Relaxed structures from a DFT study of HI adsorbed on Rh(111) precovered with 3.0 CH2CHCH2 per nm²

They can include metastable forms and reference structures, such as a clean host or a free molecule. Learned potentials proposed many of the starting structures, and made any amorphous part.

A slab (C9H16IRh64), relaxed in rev-vdW-DF2 with the first 32 atoms held:
90
Lattice="10.7803 0 0 -5.3901 9.336 0 0 0 22.5" pbc="T T F"
Rh 0 1.556 6
Rh 2.695 1.556 6
Rh 5.39 1.556 6
Rh 8.085 1.556 6
Rh -1.347 3.89 6
Rh 1.347 3.89 6
Rh 4.043 3.89 6
Rh 6.738 3.89 6
Rh -2.695 6.224 6
Rh 0 6.224 6
Rh 2.695 6.224 6
Rh 5.39 6.224 6
Rh -4.043 8.558 6
Rh -1.348 8.558 6
Rh 1.348 8.558 6
Rh 4.043 8.558 6
Rh 1.347 0.778 8.2
Rh 4.043 0.778 8.2
Rh 6.738 0.778 8.2
Rh 9.433 0.778 8.2
Rh 0 3.112 8.2
Rh 2.695 3.112 8.2
Rh 5.39 3.112 8.2
Rh 8.085 3.112 8.2
Rh -1.347 5.446 8.2
Rh 1.347 5.446 8.2
Rh 4.043 5.446 8.2
Rh 6.738 5.446 8.2
Rh -2.695 7.78 8.2
Rh 0 7.78 8.2
Rh 2.695 7.78 8.2
Rh 5.39 7.78 8.2
Rh 1.344 2.337 10.35
Rh 8.079 0.01 10.384
Rh 4.045 2.342 10.381
Rh 6.74 2.325 10.361
Rh 9.422 2.34 10.384
Rh -2.692 4.677 10.37
Rh -0.013 4.673 10.38
Rh 2.696 4.677 10.387
Rh 5.387 4.657 10.369
Rh -1.344 7.016 10.361
Rh 1.35 7.002 10.384
Rh 4.025 7.005 10.36
Rh 6.724 7.009 10.369
Rh -2.701 9.331 10.386
Rh -0.012 9.333 10.387
Rh 5.385 9.33 10.381
Rh 0.006 1.558 12.507
Rh 2.676 1.579 12.501
Rh 5.39 1.552 12.516
Rh 1.326 3.887 12.503
Rh 6.728 3.903 12.498
Rh -2.71 6.23 12.494
Rh -0.014 6.244 12.519
Rh 5.385 6.227 12.491
Rh 4.015 8.554 12.516
Rh 8.089 1.572 12.628
Rh 2.688 6.212 12.635
Rh -1.372 8.569 12.635
Rh 1.338 8.566 12.605
Rh -1.341 3.919 12.708
Rh 4.051 3.866 12.712
Rh -4.088 8.564 12.713
H 1.316 8.566 14.399
C 8.332 2.03 14.678
C 8.591 3.463 14.706
C 4.042 4.828 14.714
C 2.918 5.755 14.683
C -3.268 8.082 14.713
C -1.904 8.592 14.682
C 3.921 3.415 14.809
C -0.896 4.046 14.807
C -4.434 8.892 14.806
H 7.725 4.116 14.89
H 5.033 5.266 14.902
H -3.383 7.004 14.902
H 3.599 0.293 15.032
H 9.161 1.403 15.04
H 1.963 5.336 15.033
H 1.076 0.615 15.064
H 7.374 1.727 15.116
H 2.942 2.99 15.059
H -0.051 3.399 15.068
H -0.799 5.081 15.149
H 3.118 6.735 15.13
H -1.155 7.931 15.132
H 4.775 2.826 15.157
H 5.41 8.443 15.151
I 1.33 8.571 16.314

A slab (C9H16IRh64), relaxed in rev-vdW-DF2 with the first 32 atoms held:
90
Lattice="10.7803 0 0 -5.3901 9.336 0 0 0 22.5" pbc="T T F"
Rh 0 1.556 6
Rh 2.695 1.556 6
Rh 5.39 1.556 6
Rh 8.085 1.556 6
Rh -1.347 3.89 6
Rh 1.347 3.89 6
Rh 4.043 3.89 6
Rh 6.738 3.89 6
Rh -2.695 6.224 6
Rh 0 6.224 6
Rh 2.695 6.224 6
Rh 5.39 6.224 6
Rh -4.043 8.558 6
Rh -1.348 8.558 6
Rh 1.348 8.558 6
Rh 4.043 8.558 6
Rh 1.347 0.778 8.2
Rh 4.043 0.778 8.2
Rh 6.738 0.778 8.2
Rh 9.433 0.778 8.2
Rh 0 3.112 8.2
Rh 2.695 3.112 8.2
Rh 5.39 3.112 8.2
Rh 8.085 3.112 8.2
Rh -1.347 5.446 8.2
Rh 1.347 5.446 8.2
Rh 4.043 5.446 8.2
Rh 6.738 5.446 8.2
Rh -2.695 7.78 8.2
Rh 0 7.78 8.2
Rh 2.695 7.78 8.2
Rh 5.39 7.78 8.2
Rh 2.685 0.004 10.387
Rh 5.392 0.014 10.361
Rh 8.088 0.014 10.399
Rh 1.358 2.337 10.38
Rh 4.041 2.332 10.387
Rh 6.729 2.335 10.415
Rh 9.426 2.338 10.357
Rh 5.402 4.646 10.373
Rh -0.009 4.673 10.378
Rh 2.697 4.675 10.361
Rh 8.077 4.667 10.353
Rh -1.335 7.004 10.384
Rh 1.342 7.004 10.387
Rh 4.025 6.997 10.382
Rh 6.731 7.004 10.352
Rh 5.383 9.334 10.355
Rh -0.007 1.569 12.493
Rh -1.346 3.905 12.519
Rh 1.328 3.892 12.494
Rh 4.031 3.928 12.51
Rh -2.705 6.242 12.493
Rh 5.373 6.206 12.525
Rh -4.042 8.574 12.548
Rh -1.359 8.553 12.495
Rh 1.324 8.584 12.509
Rh 5.343 1.55 12.637
Rh 8.075 1.554 12.638
Rh 6.721 3.937 12.65
Rh 2.672 6.231 12.64
Rh 4.003 8.58 12.56
Rh 2.672 1.588 12.728
Rh -0.022 6.241 12.736
C 8.168 3.295 14.582
H -1.619 3.805 14.599
C 3.427 1.006 14.715
C 4.858 1.304 14.688
C 8.203 1.862 14.729
C 7.025 4.145 14.743
C 0.867 5.707 14.721
C 2.235 6.213 14.705
C 2.43 2.017 14.81
C -0.291 6.529 14.832
I 5.424 8 14.81
H 0.742 4.628 14.892
H -2.261 9.304 14.914
H 9.17 1.457 15.049
H 7.236 5.192 14.99
H 5.488 0.489 15.07
H 2.748 3.037 15.056
H 2.982 5.539 15.149
H 2.335 7.247 15.068
H -0.156 7.58 15.113
H 7.349 1.395 15.225
H 1.431 1.753 15.17
H 5.107 2.267 15.151
H -1.225 6.087 15.191
H 6.158 3.745 15.276
H 0.094 0.159 15.733

A slab (C9H16IRh64), relaxed in rev-vdW-DF2 with the first 32 atoms held:
90
Lattice="10.7803 0 0 -5.3901 9.336 0 0 0 22.5" pbc="T T F"
Rh 0 1.556 6
Rh 2.695 1.556 6
Rh 5.39 1.556 6
Rh 8.085 1.556 6
Rh -1.347 3.89 6
Rh 1.347 3.89 6
Rh 4.043 3.89 6
Rh 6.738 3.89 6
Rh -2.695 6.224 6
Rh 0 6.224 6
Rh 2.695 6.224 6
Rh 5.39 6.224 6
Rh -4.043 8.558 6
Rh -1.348 8.558 6
Rh 1.348 8.558 6
Rh 4.043 8.558 6
Rh 1.347 0.778 8.2
Rh 4.043 0.778 8.2
Rh 6.738 0.778 8.2
Rh 9.433 0.778 8.2
Rh 0 3.112 8.2
Rh 2.695 3.112 8.2
Rh 5.39 3.112 8.2
Rh 8.085 3.112 8.2
Rh -1.347 5.446 8.2
Rh 1.347 5.446 8.2
Rh 4.043 5.446 8.2
Rh 6.738 5.446 8.2
Rh -2.695 7.78 8.2
Rh 0 7.78 8.2
Rh 2.695 7.78 8.2
Rh 5.39 7.78 8.2
Rh -0.003 0.011 10.349
Rh 8.08 4.667 10.335
Rh 0.002 9.325 10.338
Rh 2.691 0.015 10.364
Rh -1.339 2.346 10.365
Rh 1.359 2.349 10.431
Rh 6.724 2.335 10.373
Rh 4.025 2.353 10.377
Rh 0.022 4.669 10.382
Rh 2.692 4.671 10.423
Rh 5.357 4.675 10.398
Rh -1.34 6.992 10.365
Rh 1.354 6.973 10.411
Rh 4.032 6.995 10.402
Rh 6.718 7.002 10.361
Rh 2.691 9.327 10.353
Rh 5.376 1.514 12.526
Rh 0.01 1.567 12.547
Rh -1.384 3.916 12.496
Rh 6.736 3.924 12.522
Rh -2.717 6.241 12.479
Rh -1.353 8.541 12.48
Rh -4.033 8.56 12.481
Rh 1.327 8.551 12.5
Rh 4.026 8.577 12.502
Rh 8.057 1.572 12.577
Rh 4.027 3.848 12.648
Rh 2.688 1.509 12.7
Rh 1.308 3.932 12.651
Rh -0.048 6.25 12.708
Rh 2.75 6.245 12.679
Rh 5.433 6.245 12.701
H 6.693 2.382 13.484
C 3.772 1.725 14.625
H 4.646 1.052 14.711
C 4.04 3.156 14.681
C 0.774 4.279 14.692
C -0.331 5.229 14.653
C 3.425 6.542 14.709
C 4.848 6.885 14.694
C 2.486 1.14 14.796
I 9.359 1.126 14.839
H -1.348 4.811 14.753
C 5.948 5.99 14.78
C -0.193 6.639 14.806
H 5.089 7.942 14.839
H 2.426 0.076 15.048
H 6.921 6.418 15.042
H 0.485 3.301 15.088
H 5.043 3.369 15.062
H 5.816 4.959 15.099
H -1.077 7.222 15.078
H 2.801 7.361 15.092
H 1.678 1.748 15.205
H 3.264 3.724 15.203
H 1.665 4.679 15.182
H 3.209 5.594 15.208
H 0.752 7.046 15.175

A slab (C9H16IRh64), relaxed in rev-vdW-DF2 with the first 32 atoms held:
90
Lattice="10.7803 0 0 -5.3901 9.336 0 0 0 22.5" pbc="T T F"
Rh 0 1.556 6
Rh 2.695 1.556 6
Rh 5.39 1.556 6
Rh 8.085 1.556 6
Rh -1.347 3.89 6
Rh 1.347 3.89 6
Rh 4.043 3.89 6
Rh 6.738 3.89 6
Rh -2.695 6.224 6
Rh 0 6.224 6
Rh 2.695 6.224 6
Rh 5.39 6.224 6
Rh -4.043 8.558 6
Rh -1.348 8.558 6
Rh 1.348 8.558 6
Rh 4.043 8.558 6
Rh 1.347 0.778 8.2
Rh 4.043 0.778 8.2
Rh 6.738 0.778 8.2
Rh 9.433 0.778 8.2
Rh 0 3.112 8.2
Rh 2.695 3.112 8.2
Rh 5.39 3.112 8.2
Rh 8.085 3.112 8.2
Rh -1.347 5.446 8.2
Rh 1.347 5.446 8.2
Rh 4.043 5.446 8.2
Rh 6.738 5.446 8.2
Rh -2.695 7.78 8.2
Rh 0 7.78 8.2
Rh 2.695 7.78 8.2
Rh 5.39 7.78 8.2
Rh 4.049 7.014 10.345
Rh 0.013 0 10.392
Rh 2.692 0.001 10.355
Rh 5.374 0.006 10.393
Rh 8.071 0.002 10.373
Rh 1.323 2.324 10.379
Rh 4.037 2.339 10.386
Rh 6.738 2.332 10.38
Rh 9.42 2.345 10.37
Rh 2.701 4.649 10.382
Rh -2.701 4.678 10.407
Rh -0.008 4.677 10.38
Rh 5.389 4.663 10.363
Rh -4.037 7.006 10.385
Rh -1.351 6.999 10.366
Rh 1.345 6.996 10.366
Rh 2.654 1.565 12.501
Rh 8.035 1.562 12.548
Rh 1.356 3.889 12.504
Rh 6.728 3.908 12.508
Rh 2.724 6.22 12.527
Rh 5.351 6.225 12.5
Rh 4.034 8.525 12.5
Rh -1.369 8.588 12.507
Rh 5.354 1.552 12.631
Rh -1.34 3.918 12.609
Rh -2.718 6.212 12.633
Rh -0.003 6.215 12.556
Rh 1.338 8.569 12.561
Rh -0.039 1.581 12.668
Rh 4.029 3.901 12.739
Rh -4.067 8.568 12.652
C 9.458 1.126 14.423
H 8.358 1.377 14.513
C 5.142 1.832 14.707
C -0.451 2.239 14.688
C 4.981 3.279 14.718
C -1.012 3.594 14.662
C -2.763 6.37 14.736
C -2.848 7.801 14.659
C 3.738 3.962 14.849
H -1.902 8.366 14.751
C -4.061 8.544 14.767
H 9.659 0.149 14.873
H 5.898 3.869 14.868
I 1.183 7.208 14.86
H 1.413 0.234 15.135
H 4.261 1.274 15.06
H 2.853 3.383 15.135
H -2.028 3.666 15.085
H -0.344 4.358 15.081
H 7.125 5.861 15.125
H -1.824 5.967 15.123
H 5.845 7.993 15.137
H 6.072 1.466 15.162
H 0.488 2.071 15.228
H 3.744 4.995 15.207
H 0.004 8.011 15.87

A slab (C9H16IRh64), relaxed in rev-vdW-DF2 with the first 32 atoms held:
90
Lattice="10.7803 0 0 -5.3901 9.336 0 0 0 22.5" pbc="T T F"
Rh 0 1.556 6
Rh 2.695 1.556 6
Rh 5.39 1.556 6
Rh 8.085 1.556 6
Rh -1.347 3.89 6
Rh 1.347 3.89 6
Rh 4.043 3.89 6
Rh 6.738 3.89 6
Rh -2.695 6.224 6
Rh 0 6.224 6
Rh 2.695 6.224 6
Rh 5.39 6.224 6
Rh -4.043 8.558 6
Rh -1.348 8.558 6
Rh 1.348 8.558 6
Rh 4.043 8.558 6
Rh 1.347 0.778 8.2
Rh 4.043 0.778 8.2
Rh 6.738 0.778 8.2
Rh 9.433 0.778 8.2
Rh 0 3.112 8.2
Rh 2.695 3.112 8.2
Rh 5.39 3.112 8.2
Rh 8.085 3.112 8.2
Rh -1.347 5.446 8.2
Rh 1.347 5.446 8.2
Rh 4.043 5.446 8.2
Rh 6.738 5.446 8.2
Rh -2.695 7.78 8.2
Rh 0 7.78 8.2
Rh 2.695 7.78 8.2
Rh 5.39 7.78 8.2
Rh 8.082 0.006 10.361
Rh -1.346 2.334 10.361
Rh 1.347 2.332 10.352
Rh 4.036 2.343 10.36
Rh 6.732 2.345 10.362
Rh -0.002 4.671 10.358
Rh 2.711 4.685 10.39
Rh 5.384 4.673 10.388
Rh 8.071 4.664 10.412
Rh -1.355 7.013 10.369
Rh 1.346 7.002 10.357
Rh 4.034 7.005 10.383
Rh 6.724 7.007 10.363
Rh -2.704 9.332 10.389
Rh -0.015 9.332 10.396
Rh 5.379 9.33 10.436
Rh 2.688 1.58 12.504
Rh 5.391 1.556 12.491
Rh 8.079 1.572 12.492
Rh 1.369 3.902 12.511
Rh -2.698 6.222 12.503
Rh -0.014 6.227 12.496
Rh 5.382 6.239 12.511
Rh 1.319 8.589 12.517
Rh -0.002 1.542 12.57
Rh -1.37 3.909 12.563
Rh 4.036 3.885 12.636
Rh 2.66 6.219 12.627
Rh -4.034 8.55 12.639
Rh 6.726 3.9 12.738
Rh -1.343 8.57 12.739
Rh 4.035 8.56 12.651
C 2.542 7.957 14.564
H 1.661 8.639 14.583
C 5.806 3.292 14.712
C 4.398 3.674 14.7
C 2.301 6.544 14.693
C -2.258 8.018 14.72
C -3.65 8.447 14.707
I -0.083 3.048 14.809
C 6.862 4.237 14.838
C 3.814 8.581 14.758
C -1.149 8.898 14.841
H 6.048 2.233 14.883
H 1.271 6.257 14.942
H -2.074 6.947 14.889
H 1.557 0.115 15.117
H 9.197 0.287 15.093
H 4.046 0.607 15.105
H 3.707 2.912 15.085
H 4.218 4.657 15.149
H 6.595 5.269 15.097
H -4.335 7.696 15.118
H 7.827 3.906 15.226
H 4.58 7.962 15.232
H -0.215 8.496 15.24
H 3.051 5.984 15.258
H 9.401 2.284 15.741

A slab (C9H16IRh64), relaxed in rev-vdW-DF2 with the first 32 atoms held:
90
Lattice="10.7803 0 0 -5.3901 9.336 0 0 0 22.5" pbc="T T F"
Rh 0 1.556 6
Rh 2.695 1.556 6
Rh 5.39 1.556 6
Rh 8.085 1.556 6
Rh -1.347 3.89 6
Rh 1.347 3.89 6
Rh 4.043 3.89 6
Rh 6.738 3.89 6
Rh -2.695 6.224 6
Rh 0 6.224 6
Rh 2.695 6.224 6
Rh 5.39 6.224 6
Rh -4.043 8.558 6
Rh -1.348 8.558 6
Rh 1.348 8.558 6
Rh 4.043 8.558 6
Rh 1.347 0.778 8.2
Rh 4.043 0.778 8.2
Rh 6.738 0.778 8.2
Rh 9.433 0.778 8.2
Rh 0 3.112 8.2
Rh 2.695 3.112 8.2
Rh 5.39 3.112 8.2
Rh 8.085 3.112 8.2
Rh -1.347 5.446 8.2
Rh 1.347 5.446 8.2
Rh 4.043 5.446 8.2
Rh 6.738 5.446 8.2
Rh -2.695 7.78 8.2
Rh 0 7.78 8.2
Rh 2.695 7.78 8.2
Rh 5.39 7.78 8.2
Rh 8.087 0.004 10.342
Rh -0.001 0.016 10.372
Rh 2.691 0.009 10.36
Rh 5.382 0.013 10.368
Rh -1.346 2.346 10.386
Rh 1.346 2.327 10.395
Rh 4.038 2.333 10.387
Rh 6.722 2.343 10.378
Rh -2.692 4.673 10.397
Rh -0.013 4.659 10.364
Rh 2.685 4.669 10.367
Rh 5.393 4.678 10.36
Rh -1.368 6.998 10.392
Rh 1.331 7.006 10.368
Rh 4.044 6.996 10.395
Rh 6.734 7.004 10.387
Rh 8.055 1.545 12.492
Rh 1.358 3.896 12.499
Rh 4.033 3.919 12.5
Rh 6.725 3.885 12.499
Rh -0.026 6.225 12.524
Rh -4.056 8.593 12.496
Rh -1.346 8.557 12.498
Rh 1.353 8.569 12.52
Rh 4.027 8.573 12.499
Rh 2.715 1.565 12.639
Rh -1.352 3.88 12.628
Rh 2.69 6.225 12.592
Rh 5.387 6.24 12.624
Rh -0.02 1.548 12.722
Rh 5.405 1.558 12.725
Rh -2.707 6.257 12.736
C 4.543 1.082 14.722
C 3.182 1.61 14.7
C -0.126 2.491 14.735
C -1.203 3.476 14.695
C 7.099 5.853 14.743
C 5.7 6.263 14.704
C -0.336 1.085 14.794
C 5.715 1.883 14.818
C -2.583 6.755 14.814
H 4.652 0.004 14.908
H 9.43 0.715 14.987
H 3.107 2.655 15.039
H 0.873 2.872 14.974
H 8.605 3.084 15.029
H 7.294 4.799 14.967
I 1.786 6.702 15.037
H -2.803 7.812 15.007
H 5.603 2.941 15.079
H 5 5.533 15.131
H 5.503 7.285 15.059
H 0.455 0.44 15.182
H 2.443 0.962 15.191
H 6.642 1.418 15.165
H -0.949 4.431 15.171
H -1.632 6.412 15.227
H 2.573 5.643 16.139

A slab (C9H15Rh64), relaxed in rev-vdW-DF2 with the first 32 atoms held:
88
Lattice="10.7803 0 0 -5.3901 9.336 0 0 0 22.5" pbc="T T F"
Rh 0 1.556 6
Rh 2.695 1.556 6
Rh 5.39 1.556 6
Rh 8.085 1.556 6
Rh -1.347 3.89 6
Rh 1.347 3.89 6
Rh 4.043 3.89 6
Rh 6.738 3.89 6
Rh -2.695 6.224 6
Rh 0 6.224 6
Rh 2.695 6.224 6
Rh 5.39 6.224 6
Rh -4.043 8.558 6
Rh -1.348 8.558 6
Rh 1.348 8.558 6
Rh 4.043 8.558 6
Rh 1.347 0.778 8.2
Rh 4.043 0.778 8.2
Rh 6.738 0.778 8.2
Rh 9.433 0.778 8.2
Rh 0 3.112 8.2
Rh 2.695 3.112 8.2
Rh 5.39 3.112 8.2
Rh 8.085 3.112 8.2
Rh -1.347 5.446 8.2
Rh 1.347 5.446 8.2
Rh 4.043 5.446 8.2
Rh 6.738 5.446 8.2
Rh -2.695 7.78 8.2
Rh 0 7.78 8.2
Rh 2.695 7.78 8.2
Rh 5.39 7.78 8.2
Rh 8.085 0.006 10.347
Rh 0.003 0.018 10.375
Rh 2.691 0.009 10.361
Rh 5.381 0.013 10.371
Rh -1.345 2.346 10.387
Rh 1.345 2.324 10.399
Rh 4.038 2.33 10.387
Rh 6.722 2.344 10.38
Rh -2.691 4.673 10.398
Rh -0.016 4.658 10.366
Rh 2.686 4.658 10.354
Rh 5.395 4.677 10.361
Rh -1.374 7.002 10.392
Rh 1.332 7.002 10.361
Rh 4.056 7.004 10.374
Rh 6.735 7.004 10.388
Rh 8.057 1.542 12.494
Rh 1.361 3.916 12.509
Rh 4.021 3.932 12.504
Rh 6.724 3.887 12.5
Rh 0.004 6.227 12.518
Rh 2.678 6.231 12.52
Rh -1.334 8.55 12.502
Rh 1.361 8.539 12.514
Rh -4.056 8.593 12.498
Rh 4.017 8.56 12.506
Rh 2.717 1.565 12.636
Rh -1.349 3.883 12.63
Rh 5.369 6.243 12.632
Rh -0.02 1.547 12.72
Rh 5.407 1.559 12.717
Rh -2.708 6.257 12.728
C 4.549 1.069 14.714
C 3.185 1.589 14.698
C -0.129 2.494 14.736
C -1.212 3.471 14.696
C 7.081 5.864 14.744
C 5.688 6.293 14.71
C -0.329 1.088 14.795
C 5.712 1.882 14.81
C -2.591 6.754 14.807
H -0.72 9.328 14.898
H 9.441 0.709 14.989
H 3.103 2.63 15.044
H 0.868 2.883 14.97
H 8.597 3.075 15.027
H 7.264 4.807 14.967
H -2.801 7.813 14.999
H 5.589 2.938 15.075
H 4.972 5.581 15.141
H 5.507 7.321 15.051
H 0.468 0.448 15.181
H 2.45 0.932 15.181
H 6.644 1.426 15.157
H -0.963 4.428 15.171
H -1.64 6.405 15.217
